Simulation summary

Q: What does HSE06 give for the (v_{O}–Sr_{Zr}) defect complex in monoclinic ZrO2 [P2_1/c] (charge +1, spin 1/2, on the O site with 3 Zr at a mean 2.09 Å, about C1 symmetry, nucleus: Zr with 7 O at 2.04 to 2.19 Å, 2.17 Å from the atom with the most spin) (remark: this charge is never the stable one; the isotropic part is numerically unsure by about 3 MHz; the isotropic part lacks core polarization)?
A: The smallest-magnitude principal value of the ⁹¹Zr hyperfine tensor is 11.7 MHz, the intermediate-magnitude principal value of the ⁹¹Zr hyperfine tensor is 13.5 MHz and the ⁹¹Zr principal hyperfine coupling constant of largest magnitude is 14.4 MHz.